formula & space group & case & theory & result \\
\hline
NbTi3Si4 & Pmmm & neutral Si-on-Ti antisite (site 2 of 3), 32-atom cell & PBEsol & mean density of states in a window of roughly ±0.4 eV centred on E$_{F}$ 0.569 states/eV per atom \\
SnHfSe$_{2}$Te$_{2}$ & Pm, monoclinic & - & PBE+D3(BJ) & mean density of states in a window of roughly ±0.2 eV centred on E$_{F}$ 0.275 states/eV per atom \\
(11$\bar{2}$0) HgPbS$_{2}$ surface & R3m, rhombohedral & 6.1-Å-thick slab & HSE06@PBE & electron affinity χ 3.76 eV \\
Ti$_{3}$LaSi$_{4}$ & Pm, monoclinic & neutral Si-site vacancy (VSi) (site 2 of 4), 32-atom cell, chemical potentials of the pure elements & LDA & formation energy 1.11 eV \\